DFT results

orthorhombic Sr2AuZn3 (Fmmm, #69) | r²SCAN | resistivity times mean free path along worst axis: 18.3 ×10⁻¹⁶ Ω m²
tetragonal CuZn8 (I4/mmm, #139) | r²SCAN | resistivity times mean free path along worst axis: 7.58 ×10⁻¹⁶ Ω m²
monoclinic CaBi4 (C2/c, #15) | r2SCAN+rVV10 | resistivity times mean free path along worst axis: 30.1 ×10⁻¹⁶ Ω m²
tetragonal Ca2ScNi7P3 (I-4m2, #119) | r²SCAN | resistivity times mean free path along worst axis: 100 ×10⁻¹⁶ Ω m²
orthorhombic Sr2RhSi (Amm2, #38) | r²SCAN | resistivity times mean free path along worst axis: 92.3 ×10⁻¹⁶ Ω m²
monoclinic Mg2AgSn (P21/m, #11) | r²SCAN | resistivity times mean free path along worst axis: 30.4 ×10⁻¹⁶ Ω m²
monoclinic VPd2Pt6 (C2/m, #12) | r²SCAN | resistivity times mean free path along worst axis: 15.3 ×10⁻¹⁶ Ω m²
tetragonal UAu2Al2 (P4/nmm, #129) | r²SCAN | resistivity times mean free path along worst axis: 21.7 ×10⁻¹⁶ Ω m²
monoclinic Zn2Ga6Sn (C2/m, #12) | r²SCAN | resistivity times mean free path along worst axis: 11.1 ×10⁻¹⁶ Ω m²
tetragonal CaYRhAg (P4mm, #99) | r²SCAN | resistivity times mean free path along worst axis: 12.8 ×10⁻¹⁶ Ω m²
orthorhombic Sc3AlN (Cmmm, #65) | r²SCAN | resistivity times mean free path along worst axis: 51.8 ×10⁻¹⁶ Ω m²
monoclinic BaIrIn (P21/c, #14) | r²SCAN | resistivity times mean free path along worst axis: 61.0 ×10⁻¹⁶ Ω m²